Computed values

| formula | space group | theory | result |
|---|---|---|---|
| cesium uranium neptunium sulfide Cs₂UNp₂S₆ | C2/m, #12 | r2SCAN+rVV10 | volume 32 A^3/atom |
| nickel germanide Ni₇Ge₈ | P2/m, #10 | r²SCAN | mean net atomic charge of Ni from Bader analysis -0.19 e; mean net atomic charge of Ge from Bader analysis 0.17 e |